Simulation summary

r²SCAN+U gives F2 O1 Pu1 (C2/c) a Pu magnetic moment of 3.57 μB and an O magnetic moment of -0.06 μB.
r2SCAN predicts that Ge1 Si1 Ti2 (Amm2) has an absorptive part ε2 of the interband dielectric function averaged from 800 to 2500 nm of 38.
r²SCAN+rVV10 predicts that TaNbCTe2 (P3m1) has an intensity reflection coefficient at 450 nm of 46 %, an intensity reflection coefficient at 550 nm of 40 %, an intensity reflection coefficient at 633 nm of 42 % and an intensity reflection coefficient at 650 nm of 46 %.
r2SCAN gives Au1 Ru3 Sc4 (P4/mmm) a mean atoms-in-molecules (AIM) basin volume for Sc of 10.2 Å3, a mean atoms-in-molecules (AIM) basin volume for Ru of 23.2 Å3 and a mean atoms-in-molecules (AIM) basin volume for Au of 25.1 Å3.
r2SCAN predicts that Ga2 Ni1 Y1 Zn1 (I-4m2) has an unscreened free-electron (Drude) plasma energy of 5.50 eV, a lowest of the three principal unscreened plasma energies of 5.32 eV, a lowest bulk plasmon energy of 14.26 eV, a Q_LSP (−ε′/ε″) at 633 nm of 0.16, an absorptance averaged over the solar spectrum in the opaque limit of 40 % and a T_lum (film thickness 10 nm) of 39 %.
HSE06 gives Ag1 K1 Pa1 Se3 (Cmcm) a calculated lowest direct bandgap of 2.43 eV.
r2SCAN gives La2CuAg (Amm2) a volume of 27 Å³ per atom.
r2SCAN predicts that K2B12F12·2H2O (P21/c) has a magnitude of the O quadrupole coupling constant of 9.35 MHz and a highest O NQR frequency of 2.56 MHz.
r2SCAN predicts that RbPtTeO6 (P312) has a free-carrier plasma frequency of 0.24 eV, a vF,rms of 0.75 ×10⁵ m/s, a ρλ of 727 ×10⁻¹⁶ Ω m², a min. plasma freq. of 0.08 eV, a maximum Drude plasma frequency of 0.28 eV and a best-axis ρλ of 520 ×10⁻¹⁶ Ω m².
r²SCAN+rVV10 predicts that Cl1 O1 Yb1 (R-3m) has an Yb magnetic moment of 0.92 μB and an O magnetic moment of 0.05 μB.
r²SCAN+U gives C2 Fe2 Na5 O14 P2 (Pm) an energy separation to the next valence band of the same spin of 1.03 eV.
r2SCAN gives ScPt5 (P-62m) a volume of 16 Å³ per atom.